First-principles data

Within GGA-PBEsol, Ga2Al3P2As3 (space group Imm2) is found to have a hole mass (harmonic mean over directions) of 0.221 m_e, a shear modulus (Hill average) of 43.65 GPa, a Young's modulus (Hill average) of 110.1 GPa, a Poisson's ratio (Hill average) of 0.262 and a Vickers hardness (empirical estimate) of 6.591 GPa.
C substituting for N (next to 1 In and 5 Sc) in Sc3InN4 (space group Cmmm) (25% C) was studied in GGA-PBEsol, where its lattice constant a equals 6.486 Å, its lattice constant b equals 9.066 Å, its lattice constant c equals 3.229 Å, its mean distance from the doped site to its 6 nearest neighbours equals 2.295 Å and its change in volume per atom equals 2.755 %.
The (110) surface of zinc-blende FeN (space group F-43m) (5.9 Å film) was studied in RPBE (remark: doubtful), where its electron affinity equals 4.8 eV.
A neutral Li-on-Sn antisite defect (next to 13 Li and 1 Sn) in Li7Sn2 (space group Cmmm) (supercell size: 36 atoms) was studied in GGA-PBEsol, where its mean outward shift of the defect site's first shell of neighbours equals 0.072 Å and its largest shift of a host atom equals 0.135 Å.
An Y-for-Hf substitution (4-fold site) in Hf2SnSiO8 (space group I-4m2) (sublattice concentration 1/4) was studied in GGA-PBEsol, where its lattice constant a equals 6.773 Å, its lattice constant c equals 6.398 Å, its mean distance from the doped site to its 4 nearest neighbours equals 2.149 Å and its change in volume per atom equals 3.374 %.
The (010) surface of Ti3CrN4 (space group C2/m) (4.4 Å film) was studied in r²SCAN, where its density of states within about 0.2 eV of the Fermi level equals 0.379 states/eV per atom, its spin polarisation near the Fermi level equals 18.30 % and its largest spin moment on one atom equals 2.004 μB.
the TiMo3N2 (0 1 0) surface (space group Imm2) (d_slab = 8.4 Å) was studied in MACE-MPA-0 (machine-learned potential), where its surface energy equals 2.0 J/m2.
the AgTaS3 (0 0 1) surface (space group Pnma) (d_slab = 12.3 Å) was studied in GGA-PBEsol, where its electron affinity equals 5.3 eV.